With HSE06 on r²SCAN geometries, we obtain for an O atom (bonded to 2 Ga and 1 Zn; 2.83 Å from the defect) at an O vacancy holding one H (charge -1; as H on metal; the missing O was bonded to 1 Ga and 2 Zn; nearest metals Zn at 1.8 Å, Zn at 2.5 Å, Ga at 2.7 Å, Zn at 3.4 Å and Ga at 3.8 Å) in low-density non-crystalline InGaZnO₄ (mass density 5.53 g/cm³) (remark: such values missed their lab check; a learned potential made the glass; metals trap two of the electrons, and in HSE06 such forms are almost never as stable as charge +1) an oxygen-17 quadrupolar coupling C_Q of 4.71 MHz.